Calculated properties

- bare (100) face of TiN, surface Ti atom (bonded to 5 N, and to F of the adsorbate; 0.1 Å below the adsorbate-free surface's top heavy atom; one of 4 alike) beside intact adsorbed TaF5, coverage = 0.86/nm2: RPBE ΔSCF on r2SCAN+rVV10 geometries (remark: its lab check passed, but had no case like this) core-level Ti 2p3/2 binding-energy shift (relative to the substrate's own line) 0.09 eV
- bare TiSi2 (001) substrate (C54 phase), Ti atom (in C9H24N3Ti; bonded to 3 N, and to 2 Si and Ti of the surface) of reacted Ti(NEtMe)4 (split into C9H24N3Ti (on Si and Ti) and C3H8N (on Ti)), coverage = 0.64/nm2: RPBE ΔSCF on r2SCAN+rVV10 geometries (remark: not checked against measurements; the thin slab distorts; the surface is metastable, as it has a lower form; other products may be lower; less sure for a transition metal in a compound) core-level Ti 2p3/2 binding-energy shift (relative to Ti bonded to 4 N in gaseous Ti(NEtMe)4, after adding the adsorbate-free surface's work function) -1.90 eV